First-principles data

| Crystal | Case | Method | Remark | Result |
|---|---|---|---|---|
| bare alpha-Al$_2$O$_3$ (0001) | surface Al atom (bonded to 3 O, and to N of the adsorbate; 0.3 Å above the adsorbate-free surface's top heavy atom) beside intact adsorbed pyridine, coverage 0.73 × 10¹⁴ cm⁻² | r2SCAN ΔSCF on r2SCAN+rVV10 geometries | - | Al 2p3/2 relative binding energy (substrate line set to zero) -0.53 eV; initial-state component of the Al 2p3/2 binding energy shift with respect to the substrate line -0.82 eV; final-state (screening) contribution to the Al 2p3/2 binding energy shift from the substrate line 0.29 eV |
| clean AlN(10$\bar{1}$0) surface | surface Al atom (bonded to 3 N, and to O of the adsorbate; 0.1 Å above the adsorbate-free surface's top heavy atom) beside reacted MoO2Cl2 (split into ClMoO2 (on Al and N) and Cl (on Al)), coverage 1.08 × 10¹⁴ cm⁻² | r2SCAN ΔSCF on r2SCAN+rVV10 geometries | its lab check passed, but had no case like this; other products may be lower | Al 2p3/2 relative binding energy (substrate line set to zero) 0.81 eV; initial-state component of the Al 2p3/2 binding energy shift with respect to the substrate line 0.60 eV; final-state (screening) contribution to the Al 2p3/2 binding energy shift from the substrate line 0.21 eV |
| clean NiAl(110) surface | surface Al atom (bonded to 6 Ni and 4 Al, and to Mg of the adsorbate; 0.1 Å below the adsorbate-free surface's top heavy atom) beside intact adsorbed MgCp2, coverage 1.08 × 10¹⁴ cm⁻² | PBEsol ΔSCF on r2SCAN+rVV10 geometries | its lab check passed, but had no case like this; partly dissociated, with a bond stretched by over 18% | Al 2p3/2 relative binding energy (substrate line set to zero) -0.08 eV |
| SiO$_2$(101) (α-cristobalite, single SiOH: 4.9 nm⁻²) | Al atom (bonded to 3 N, and to O of the surface) of intact adsorbed Al(NMe2)3, coverage 0.61 × 10¹⁴ cm⁻² | HSE06 ΔSCF on r2SCAN+rVV10 geometries | not checked against measurements; at best metastable, as a reacted form is lower | core-level Al 2p3/2 binding-energy shift (relative to Al bonded to 3 N in gaseous Al(NMe2)3) 0.45 eV |
| clean RuAl(110) surface | surface Al atom (bonded to 6 Ru and 3 Al, and to Sn of the adsorbate; 0.1 Å below the adsorbate-free surface's top heavy atom; one of 2 alike) beside intact adsorbed Sn(NMe2)4, coverage 1.00 × 10¹⁴ cm⁻² | PBEsol ΔSCF on r2SCAN+rVV10 geometries | its lab check passed, but had no case like this; partly dissociated, with a bond stretched by over 18%; at best metastable, as a reacted form is lower | Al 2p3/2 relative binding energy (substrate line set to zero) 0.15 eV |